First-principles data

- low-density non-crystalline InGaZnO₄ (mass density 4.75 g/cm³), Zn atom (neighbours O at 1.89, 1.95, 1.99 and 2.10 Å; nearest metal In at 2.98 Å; 3.66 Å from the defect) at an O vacancy holding two H (charge +1; as two H on metals; the missing O was bonded to 2 In and 1 Ga; nearest metals Ga at 1.7 Å, In at 2.0 Å, In at 2.4 Å, Ga at 3.3 Å and Zn at 3.9 Å): HSE06 on r2SCAN geometries (remark: a learned potential made the glass; the structure isn't a minimum in HSE06; the isotropic part lacks core polarization; this form is never the stable one in HSE06) zinc-67 isotropic hyperfine constant -0.6 MHz, smallest-magnitude principal value of the ⁶⁷Zn hyperfine tensor 1.1 MHz, intermediate-magnitude ⁶⁷Zn A-tensor principal component -1.2 MHz, principal ⁶⁷Zn HFCC (largest in magnitude) -1.6 MHz
- amorphous oxide of Ga and Zn in the atomic ratio 1:5, Zn atom (neighbours O at 1.89, 2.00, 2.01 and 2.05 Å; nearest metal Zn at 2.82 Å; 2.89 Å from the defect) at interstitial H (charge 0; as H on metal; nearest metals Zn at 1.8 Å, Zn at 1.8 Å, Zn at 2.7 Å, Zn at 2.9 Å and Zn at 2.9 Å): HSE06 on r2SCAN geometries (remark: a learned potential made the glass; the isotropic part lacks core polarization; this form is never the stable one in HSE06) zinc-67 isotropic hyperfine constant -4.8 MHz, smallest-magnitude principal value of the ⁶⁷Zn hyperfine tensor -4.5 MHz, intermediate-magnitude ⁶⁷Zn A-tensor principal component -4.9 MHz, principal ⁶⁷Zn HFCC (largest in magnitude) -5.0 MHz
- amorphous oxide of Ga and Zn in the atomic ratio 1:2, Zn atom (neighbours O at 1.92, 1.93, 1.98 and 2.16 Å; nearest metal Ga at 2.86 Å; 5.1 Å from the defect) at an O vacancy (charge +1; the missing O was bonded to 1 Ga and 3 Zn; nearest metals Ga at 1.6 Å, Zn at 2.3 Å, Zn at 2.4 Å, Zn at 2.5 Å and Ga at 3.5 Å): HSE06 on r2SCAN geometries (remark: not checked against measurements; a learned potential made the glass; the isotropic part lacks core polarization; this form is never the stable one in HSE06) zinc-67 isotropic hyperfine constant 9.1 MHz, smallest-magnitude principal value of the ⁶⁷Zn hyperfine tensor 8.2 MHz, intermediate-magnitude ⁶⁷Zn A-tensor principal component 8.6 MHz, principal ⁶⁷Zn HFCC (largest in magnitude) 10.4 MHz
- amorphous In-Ga-Zn oxide (In:Ga:Zn = 1:2:1), Zn atom (neighbours O at 1.91, 1.92 and 2.09 Å; nearest metal Zn at 2.92 Å; 1.76 Å from the defect) at an O vacancy (charge +1; the missing O was bonded to 1 Ga and 3 Zn; nearest metals Zn at 1.8 Å, Zn at 1.8 Å, Zn at 2.1 Å, Ga at 2.7 Å and In at 3.5 Å): LAK on r2SCAN geometries (remark: not checked against measurements; a learned potential made the glass; it may ionize in a larger cell; the isotropic part lacks core polarization; this form is never the stable one in HSE06) zinc-67 isotropic hyperfine constant 202 MHz, smallest-magnitude principal value of the ⁶⁷Zn hyperfine tensor 192 MHz, intermediate-magnitude ⁶⁷Zn A-tensor principal component 194 MHz, principal ⁶⁷Zn HFCC (largest in magnitude) 219 MHz
- amorphous oxide of In and Zn in the atomic ratio 1:2, Zn atom (neighbours O at 1.97, 1.97, 1.99 and 2.01 Å; nearest metal Zn at 2.75 Å; 2.27 Å from the defect) at interstitial H (charge 0; as H on metal; nearest metals Zn at 1.7 Å, In at 2.0 Å, Zn at 2.3 Å, In at 2.8 Å and In at 2.9 Å): DFT (r2SCAN) (remark: a learned potential made the glass; the structure isn't a minimum in HSE06; the isotropic part lacks core polarization; this form is never the stable one in HSE06) zinc-67 isotropic hyperfine constant -10.4 MHz, smallest-magnitude principal value of the ⁶⁷Zn hyperfine tensor -9.1 MHz, intermediate-magnitude ⁶⁷Zn A-tensor principal component -10.2 MHz, principal ⁶⁷Zn HFCC (largest in magnitude) -11.9 MHz
- amorphous InGaZnO_x (In/Ga/Zn molar ratio 2/1/3), Zn atom (neighbours O at 1.92, 1.95, 1.96 and 2.03 Å; nearest metal Zn at 2.87 Å; 4.13 Å from the defect) at an O vacancy (charge +1; the missing O was bonded to 1 In and 2 Zn; nearest metals Zn at 1.5 Å, In at 2.0 Å, Zn at 2.6 Å, Zn at 3.3 Å and Zn at 3.4 Å): LAK on r2SCAN geometries (remark: not checked against measurements; a learned potential made the glass; it may ionize in a larger cell; the isotropic part lacks core polarization; this form is never the stable one in HSE06) zinc-67 isotropic hyperfine constant 27.0 MHz, smallest-magnitude principal value of the ⁶⁷Zn hyperfine tensor 24.8 MHz, intermediate-magnitude ⁶⁷Zn A-tensor principal component 25.8 MHz, principal ⁶⁷Zn HFCC (largest in magnitude) 30.2 MHz
- amorphous InGaZnO_x (In/Ga/Zn molar ratio 1/4/1), Zn atom (neighbours O at 1.98, 2.02, 2.07, 2.09 and 2.26 Å; nearest metal Zn at 2.87 Å; 4.93 Å from the defect) at an O vacancy (charge +1; the missing O was bonded to 1 In and 2 Ga; nearest metals In at 1.4 Å, Ga at 1.8 Å, Ga at 3.2 Å, Ga at 3.3 Å and Ga at 3.4 Å): DFT (r2SCAN) (remark: not checked against measurements; a learned potential made the glass; the isotropic part lacks core polarization; this form is never the stable one in HSE06) zinc-67 isotropic hyperfine constant 12.9 MHz, smallest-magnitude principal value of the ⁶⁷Zn hyperfine tensor 12.0 MHz, intermediate-magnitude ⁶⁷Zn A-tensor principal component 12.3 MHz, principal ⁶⁷Zn HFCC (largest in magnitude) 14.5 MHz
- amorphous oxide of Ga and Zn in the atomic ratio 1:1, Zn atom (neighbours O at 1.88, 1.97 and 2.01 Å; nearest metal Zn at 2.81 Å; 1.7 Å from the defect) at an O vacancy (charge +1; the missing O was bonded to 1 Ga and 3 Zn; nearest metals Zn at 1.6 Å, Zn at 1.7 Å, Zn at 2.4 Å, Ga at 3.1 Å and Ga at 3.3 Å): DFT (r2SCAN) (remark: not checked against measurements; a learned potential made the glass; the isotropic part lacks core polarization; this form is never the stable one in HSE06) zinc-67 isotropic hyperfine constant 276 MHz, smallest-magnitude principal value of the ⁶⁷Zn hyperfine tensor 263 MHz, intermediate-magnitude ⁶⁷Zn A-tensor principal component 266 MHz, principal ⁶⁷Zn HFCC (largest in magnitude) 298 MHz
- amorphous In-Ga-Zn oxide (In:Ga:Zn = 1:1:4), Zn atom (neighbours O at 1.97, 2.02, 2.03, 2.22 and 2.35 Å; H at 1.88 Å; nearest metal Zn at 2.99 Å; 1.88 Å from the defect) at interstitial H (charge 0; as H on metal; nearest metals Zn at 1.8 Å, Zn at 1.9 Å, Zn at 2.9 Å, Zn at 2.9 Å and Ga at 3.2 Å): LAK on r2SCAN geometries (remark: a learned potential made the glass; the isotropic part lacks core polarization; this form is never the stable one in HSE06) zinc-67 isotropic hyperfine constant -38.5 MHz, smallest-magnitude principal value of the ⁶⁷Zn hyperfine tensor -29.3 MHz, intermediate-magnitude ⁶⁷Zn A-tensor principal component -37.3 MHz, principal ⁶⁷Zn HFCC (largest in magnitude) -49.0 MHz
- amorphous InGaZnO_x (In/Ga/Zn molar ratio 1/1/2), Zn atom (neighbours O at 1.90, 1.99, 2.02 and 2.31 Å; nearest metal Zn at 2.87 Å; 2.35 Å from the defect) at interstitial H (charge 0; as H on metal; nearest metals Zn at 1.7 Å, In at 2.2 Å, Zn at 2.4 Å, Zn at 2.6 Å and Zn at 3.2 Å): LAK on r2SCAN geometries (remark: a learned potential made the glass; the structure isn't a minimum in HSE06; the isotropic part lacks core polarization; this form is never the stable one in HSE06) zinc-67 isotropic hyperfine constant -7.4 MHz, smallest-magnitude principal value of the ⁶⁷Zn hyperfine tensor -6.2 MHz, intermediate-magnitude ⁶⁷Zn A-tensor principal component -7.5 MHz, principal ⁶⁷Zn HFCC (largest in magnitude) -8.6 MHz
- amorphous InGaZnO_x (In/Ga/Zn molar ratio 5/1/6), Zn atom (neighbours O at 1.95, 1.96, 1.99 and 2.00 Å; nearest metal Zn at 3.04 Å; 2.65 Å from the defect) at interstitial H (charge 0; as H on metal; nearest metals Ga at 1.8 Å, Zn at 2.6 Å, Zn at 2.7 Å, Ga at 2.7 Å and In at 3.1 Å): LAK on r2SCAN geometries (remark: a learned potential made the glass; the isotropic part lacks core polarization; this form is never the stable one in HSE06) zinc-67 isotropic hyperfine constant -7.1 MHz, smallest-magnitude principal value of the ⁶⁷Zn hyperfine tensor -6.8 MHz, intermediate-magnitude ⁶⁷Zn A-tensor principal component -7.2 MHz, principal ⁶⁷Zn HFCC (largest in magnitude) -7.5 MHz
- amorphous InGaZnO_x (In/Ga/Zn molar ratio 2/1/2), metal with the most spin at interstitial H (charge 0; with a neutral H atom or a hole on O): DFT (r2SCAN) (remark: a learned potential made the glass; the isotropic part lacks core polarization; such forms are almost never the stable ones; most sites ionize in HSE06) isotropic ⁶⁷Zn hyperfine coupling (mean over 6 sites where that is Zn) -32.0 MHz, isotropic ⁶⁷Zn hyperfine coupling (lowest of 6 sites where that is Zn) -55.0 MHz, isotropic ⁶⁷Zn hyperfine coupling (highest of 6 sites where that is Zn) -8.0 MHz, scatter (1σ) of the isotropic ⁶⁷Zn hyperfine coupling (over 6 sites where that is Zn) 24 MHz
- amorphous InGaZnO_x (In/Ga/Zn molar ratio 1/3/6), metal with the most spin at an O vacancy (charge +1): LAK on r2SCAN geometries (remark: not checked against measurements; a learned potential made the glass; the isotropic part lacks core polarization; such forms are almost never the stable ones; some sites may ionize in a larger cell) isotropic ⁶⁷Zn hyperfine coupling (mean over 10 sites where that is Zn) 314 MHz, isotropic ⁶⁷Zn hyperfine coupling (lowest of 10 sites where that is Zn) 162 MHz, isotropic ⁶⁷Zn hyperfine coupling (highest of 10 sites where that is Zn) 503 MHz, scatter (1σ) of the isotropic ⁶⁷Zn hyperfine coupling (over 10 sites where that is Zn) 115 MHz, isotropic ⁶⁹Ga hyperfine coupling (mean over 24 sites where that is Ga) 1735 MHz, isotropic ⁶⁹Ga hyperfine coupling (lowest of 24 sites where that is Ga) 542 MHz
- amorphous oxide of In and Zn in the atomic ratio 1:3, Zn atom (neighbours O at 1.98, 2.02, 2.03 and 2.18 Å; nearest metal Zn at 2.92 Å; 2.1 Å from the defect) at an O vacancy (charge +1; the missing O was bonded to 4 Zn; nearest metals Zn at 1.9 Å, Zn at 2.1 Å, Zn at 2.3 Å, Zn at 2.4 Å and Zn at 3.4 Å): HSE06 on r2SCAN geometries (remark: not checked against measurements; a learned potential made the glass; the structure isn't a minimum in HSE06; it may ionize in a larger cell; the isotropic part lacks core polarization; this form is never the stable one in HSE06) zinc-67 isotropic hyperfine constant 58.2 MHz, smallest-magnitude principal value of the ⁶⁷Zn hyperfine tensor 54.1 MHz, intermediate-magnitude ⁶⁷Zn A-tensor principal component 56.4 MHz, principal ⁶⁷Zn HFCC (largest in magnitude) 64.2 MHz
- amorphous In-Zn oxide (In:Zn = 1:5), Zn atom (neighbours O at 1.88, 1.93 and 1.95 Å; H at 1.74 Å; nearest metal Zn at 2.92 Å; 1.74 Å from the defect) at interstitial H (charge 0; as H on metal; nearest metals Zn at 1.7 Å, Zn at 1.7 Å, Zn at 2.4 Å, Zn at 2.5 Å and Zn at 2.9 Å): LAK on r2SCAN geometries (remark: a learned potential made the glass; the structure isn't a minimum in HSE06; the isotropic part lacks core polarization; this form is never the stable one in HSE06) zinc-67 isotropic hyperfine constant -35.2 MHz, smallest-magnitude principal value of the ⁶⁷Zn hyperfine tensor -19.1 MHz, intermediate-magnitude ⁶⁷Zn A-tensor principal component -39.7 MHz, principal ⁶⁷Zn HFCC (largest in magnitude) -46.9 MHz
- amorphous InGaZnO_x (In/Ga/Zn molar ratio 2/1/1), Zn atom (neighbours O at 1.94, 2.02 and 2.02 Å; nearest metal Zn at 2.88 Å; 1.87 Å from the defect) with the most spin in its sphere at an O vacancy (charge +1; the missing O was bonded to 2 In and 2 Zn; nearest metals Zn at 1.9 Å, Zn at 2.0 Å, In at 2.4 Å, In at 2.5 Å and Ga at 3.3 Å): DFT (r2SCAN) (remark: not checked against measurements; a learned potential made the glass; it may ionize in a larger cell; the isotropic part lacks core polarization; this form is never the stable one in HSE06) zinc-67 isotropic hyperfine constant 355 MHz, smallest-magnitude principal value of the ⁶⁷Zn hyperfine tensor 348 MHz, intermediate-magnitude ⁶⁷Zn A-tensor principal component 349 MHz, principal ⁶⁷Zn HFCC (largest in magnitude) 369 MHz